Simulation summary

We ran PBEsol on Mg4ZnS5 (I4/m) and found that its CBM effective mass is 0.39 m0.

When TiOsIrAl (F-43m) is calculated with MGGAC, the CBM effective mass is 0.44 m0.

We ran r2SCAN on Fr2Se3 (Cmc21) and found that its CBM effective mass is 0.53 m0.

When SrGaInS4 (P4/nbm) is calculated with PBEsol, the CBM effective mass is 0.41 m0.